Calculated properties

We ran PBEsol on La2PdIrAl4 (Amm2) and found that its energy of formation is -0.75 eV/atom.
We ran PET-OMat-S+D3(BJ) (machine-learned potential) on AuAlSeS (Pma2) and found that its energy of formation is -0.62 eV/atom.